{"formula": "Hf2 Pd4 Si4 Zr1", "sg": "Immm", "xc": "DFT (r2SCAN)", "number of 5d electrons per hafnium atom in filled states": 3.0, "occupied Hf 5d band center relative to the Fermi level [eV]": -3.07, "number of 4d electrons per zirconium atom in filled states": 3.1, "occupied Zr 4d band center relative to the Fermi level [eV]": -2.28, "number of 4d electrons per palladium atom in filled states": 9.2, "occupied Pd 4d band center relative to the Fermi level [eV]": -4.41}
{"formula": "As1 Bi3 Ni18 S16", "sg": "I4/mmm", "xc": "DFT (r2SCAN)", "number of 4s electrons per arsenic atom in filled states": 1.7, "occupied As 4s band center relative to the Fermi level [eV]": -12.33, "number of 4p electrons per arsenic atom in filled states": 3.7, "occupied As 4p band center relative to the Fermi level [eV]": -4.92, "number of 3p electrons per sulfur atom in filled states": 4.6, "occupied S 3p band center relative to the Fermi level [eV]": -5.25}
{"formula": "Ag1 Cd1 Cr4 Se8", "sg": "F-43m", "xc": "DFT (r2SCAN)", "number of 4p electrons per selenium atom in filled states": 4.7, "occupied Se 4p band center relative to the Fermi level [eV]": -2.73}
{"formula": "Sn1 Sr1 Te2", "sg": "P2_1/c", "xc": "r2SCAN+rVV10", "number of 5s electrons per tin atom in filled states": 1.9, "centre of gravity of the occupied Sn 5s states with respect to the top of the valence band [eV]": -6.11, "number of 5p electrons per tin atom in filled states": 2.0, "number of 5s electrons per tellurium atom in filled states": 1.8, "centre of gravity of the occupied Te 5s states with respect to the top of the valence band [eV]": -10.95, "number of 5p electrons per tellurium atom in filled states": 4.9}
{"formula": "melilite-type Pr2Be2GeO7", "xc": "DFT (r2SCAN)", "number of 2p electrons per oxygen atom in filled states": 5.0, "centre of gravity of the occupied O 2p states with respect to the top of the valence band [eV]": -2.08}
{"formula": "ScHf2Ti3", "sg": "P-62m", "xc": "DFT (r2SCAN)", "number of 3d electrons per scandium atom in filled states": 1.9, "occupied Sc 3d band center relative to the Fermi level [eV]": -1.40, "number of 5d electrons per hafnium atom in filled states": 3.2, "occupied Hf 5d band center relative to the Fermi level [eV]": -1.55, "number of 3d electrons per titanium atom in filled states": 2.9, "occupied Ti 3d band center relative to the Fermi level [eV]": -1.18}
{"formula": "As4 Pd4 Ti2 Zr1", "sg": "Pm", "xc": "DFT (r2SCAN)", "number of 4s electrons per arsenic atom in filled states": 1.6, "occupied As 4s band center relative to the Fermi level [eV]": -12.06, "number of 4p electrons per arsenic atom in filled states": 3.8, "occupied As 4p band center relative to the Fermi level [eV]": -4.13}
{"formula": "In1 Ni2 Sr1", "sg": "R-3m", "xc": "DFT (r2SCAN)", "number of 3d electrons per nickel atom in filled states": 9.0, "occupied Ni 3d band center relative to the Fermi level [eV]": -1.51, "number of 5s electrons per indium atom in filled states": 1.4, "occupied In 5s band center relative to the Fermi level [eV]": -6.19, "number of 5p electrons per indium atom in filled states": 2.8, "occupied In 5p band center relative to the Fermi level [eV]": -2.54}
{"formula": "Nb1 V1 W14", "sg": "Cmmm", "xc": "DFT (r2SCAN)", "number of 4d electrons per niobium atom in filled states": 4.3, "occupied Nb 4d band center relative to the Fermi level [eV]": -2.72, "number of 3d electrons per vanadium atom in filled states": 3.8, "occupied V 3d band center relative to the Fermi level [eV]": -1.87, "number of 5d electrons per tungsten atom in filled states": 4.9, "occupied W 5d band center relative to the Fermi level [eV]": -3.01}
{"formula": "C14H8Cl2N2O", "sg": "P-1", "xc": "r2SCAN+rVV10", "number of 2p electrons per nitrogen atom in filled states": 3.5, "centre of gravity of the occupied N 2p states with respect to the top of the valence band [eV]": -3.51, "number of 3p electrons per chlorine atom in filled states": 5.0, "centre of gravity of the occupied Cl 3p states with respect to the top of the valence band [eV]": -3.11}
{"formula": "C7H10F6O3", "sg": "P2_1", "xc": "r2SCAN+rVV10", "number of 2p electrons per fluorine atom in filled states": 5.3, "centre of gravity of the occupied F 2p states with respect to the top of the valence band [eV]": -5.05}
{"formula": "Hf1 Ti5 Zn6", "sg": "Immm", "xc": "DFT (r2SCAN)", "number of 5d electrons per hafnium atom in filled states": 3.8, "occupied Hf 5d band center relative to the Fermi level [eV]": -1.98, "number of 3d electrons per titanium atom in filled states": 3.2, "occupied Ti 3d band center relative to the Fermi level [eV]": -1.40, "number of 3d electrons per zinc atom in filled states": 9.9, "occupied Zn 3d band center relative to the Fermi level [eV]": -7.36}
{"formula": "antifluorite magnesium plumbide", "xc": "DFT (r2SCAN)", "number of 6s electrons per lead atom in filled states": 1.8, "centre of gravity of the occupied Pb 6s states with respect to the top of the valence band [eV]": -9.40, "number of 6p electrons per lead atom in filled states": 4.6, "centre of gravity of the occupied Pb 6p states with respect to the top of the valence band [eV]": -2.52}
{"formula": "BaCo2(PO4)2·H2O", "sg": "C2", "xc": "r2SCAN+U", "number of 5p electrons per barium atom in filled states": 6.0, "centre of gravity of the occupied Ba 5p states with respect to the top of the valence band [eV]": -10.75, "number of 3d electrons per cobalt atom in filled states": 7.2, "centre of gravity of the occupied Co 3d states with respect to the top of the valence band [eV]": -2.23, "number of 1s electrons per hydrogen atom in filled states": 0.4, "centre of gravity of the occupied H 1s states with respect to the top of the valence band [eV]": -8.30}
{"formula": "Mg2In3Sn", "sg": "Fmmm", "xc": "DFT (r2SCAN)", "number of 5s electrons per indium atom in filled states": 1.4, "occupied In 5s band center relative to the Fermi level [eV]": -5.19, "number of 5p electrons per indium atom in filled states": 2.2, "occupied In 5p band center relative to the Fermi level [eV]": -3.18, "number of 5s electrons per tin atom in filled states": 1.6, "occupied Sn 5s band center relative to the Fermi level [eV]": -7.07}
{"formula": "CsLaMgBr6", "sg": "P-31c", "xc": "r2SCAN+rVV10", "number of 5p electrons per cesium atom in filled states": 6.0, "centre of gravity of the occupied Cs 5p states with respect to the top of the valence band [eV]": -6.15, "number of 5d electrons per lanthanum atom in filled states": 1.6, "number of 4f electrons per lanthanum atom in filled states": 0.2, "centre of gravity of the occupied La 4f states with respect to the top of the valence band [eV]": -0.44, "number of 4p electrons per bromine atom in filled states": 5.6}